Q: What does DFT (r2SCAN) give for SbTeO (I4/mmm)?
A: The volume is 22.1 Å^3/atom.

Q: What does N12 give for Cs4Rb2SbP (P-6m2)?
A: The volume is 48.9 Å^3/atom.